Computed values

Compound; Case; Functional; Remark; Energy of mixing from BN and AlN as such sheets [meV/atom]
Al3BN4; atomically thin sheet; r²SCAN+D4; doubtful: it includes the strain energy of another functional's geometry; 203.6